Simulation summary

Within r2SCAN, the 90 O atoms in a-InGaZnO (In:Ga:Zn = 1:1:2) (defect-free, quenched sample 1) (remark: such values missed their lab check; a learned potential made the glass) is found to have an overall mean magnitude of the ¹⁷O NMR quadrupolar coupling C_Q of 3.51 MHz, a mean absolute ¹⁷O C_Q of the 40 OM3 sites (M = metal) of 4.66 MHz and a mean absolute ¹⁷O C_Q of the 50 OM4 sites (M = metal) of 2.59 MHz.
The 102 O atoms in a-InGaZnO (In:Ga:Zn = 4:1:1) (defect-free, quenched sample 1) was studied in r²SCAN with semicore states (remark: such values missed their lab check; a learned potential made the glass), where its overall mean magnitude of the ¹⁷O NMR quadrupolar coupling C_Q equals 3.28 MHz, its mean absolute ¹⁷O C_Q of the 44 OM3 sites (M = metal) equals 4.52 MHz and its mean absolute ¹⁷O C_Q of the 58 OM4 sites (M = metal) equals 2.33 MHz.